Calculated properties

Q: What does a collision-limit estimate on PBE0-D3(BJ) give for the gas-phase reaction RhI → Rh + I (remark: not checked against measurements; spin-orbit coupling is treated only roughly; a ground state's spin is unsure)?
A: The log₁₀ of the upper-bound high-pressure-limit rate coefficient in s⁻¹ at 200 °C is -17.0, the log₁₀ of the upper-bound high-pressure-limit rate coefficient in s⁻¹ at 300 °C is -11.5 and the log₁₀ of the upper-bound high-pressure-limit rate coefficient in s⁻¹ at 400 °C is -7.6.

Task: estimate the PBEsol + Boltzmann transport with a constant mean free path result for LiMgPdSn in F-43m (r2SCAN structure) (remark: the same calculation in r2SCAN missed its lab check).
Answer: Hall carrier concentration n_H at 295 K (from the magnitude of the mean R_H) 2.52 ×10²² cm⁻³ and ratio of Hall mobility to mean free path (in nm) at 295 K 2.07 cm²/Vs

Q: What does rev-vdW-DF2//r²SCAN+rVV10 give for AlMe3 adsorbed on α-quartz SiO2(0001) with 9.7 F per nm² (coverage 0.70 per nm², reacted: split into AlC2H6F (with F from the surface, on F) and CH3 (on Si), 1 Al-C bond opened) (remark: not checked against measurements; counts from the monomer, though the vapour can be largely dimers; other products may be lower)?
A: The reactive adsorption energy from the gas (negative if exothermic) is -1.27 eV.

Q: What does RPBE//rev-vdW-DF2 give for Al(CH3)3Cl on Rh(111) (remark: the same calculation in rev-vdW-DF2 missed its lab check; a pose with a barely broken bond is lower; some starts fell apart, so it may be short-lived)?
A: The formation energy (reference phases: Al(s), CH4(g), HCl(g), H2(g)) is 1.29 eV.